Simulation summary

Formula & Symmetry & Functional & Density [g/cm3] & Cohesive energy (E$_{coh}$) [eV per atom] \\
\hline
Bi15Sc16HfS48 & R3 & r2SCAN meta-GGA & 4.86 & 4.39 \\